DFT results

[MS1] NiAs-type ScTe (P63/mmc), -1.6% uniaxial strain along [11-20]: volume = 26 Å³/atom
[DFT (r2SCAN)] rhombohedral Mn2Se3 (R-3, no. 148): density of states within about 0.2 eV of the Fermi energy = 0.567 states/eV per atom, largest local magnetic moment (spin contribution) = 3.302 μB